Calculated properties

Task: estimate the r2SCAN+rVV10 result for a top Hf atom (originally bonded to 6 F; already out on the surface, 6.3 Å from its lattice site) carrying 2 NH2 (the surface has 2 F fewer) on fluorinated (-111) surface of monoclinic HfO2 with 18.3 F atoms per nm² (in a rebuilt form of the surface, 1.31 nm² cell) (remark: the surface has many rebuilt forms, and lower ones may exist; the surface is metastable, as it has a lower form).
Answer: Bader charge of the Hf atom 2.73 e, overall QTAIM (Bader) charge of the ligands -1.10 e, outward atomic displacement of Hf -0.71 Å, shortest hafnium–surface bond length 2.18 Å and number of surface atoms still bonded to the Hf atom 2

Q: What does r2SCAN+rVV10 give for the added Hf atom (originally bonded to 6 F) carrying 4 NMe2 (the surface has 4 F fewer) on (100) surface of HfF4 with one extra HfF4 unit (1.52 nm² cell) (remark: a state may be metastable)?
A: The Bader charge of the Hf atom is 2.49 e, the overall QTAIM (Bader) charge of the ligands is -2.17 e, the outward atomic displacement of Hf is 1.38 Å, the shortest hafnium–surface bond length is 2.34 Å and the number of surface atoms still bonded to the Hf atom is 2.

Task: estimate the r2SCAN+rVV10 result for a top Hf atom (originally bonded to 4 O and 3 Cl) carrying 2 acnac (the surface has 2 Cl fewer; acnac = 4-iminopent-2-en-2-olate) on Cl-terminated m-HfO2(-111) (9.2 Cl nm⁻²) (1.31 nm² cell) (remark: includes the strain of a crowded layer).
Answer: Bader charge of the Hf atom 2.64 e, overall QTAIM (Bader) charge of the ligands -1.15 e, outward atomic displacement of Hf 2.68 Å, shortest hafnium–surface bond length 2.03 Å and number of surface atoms still bonded to the Hf atom 2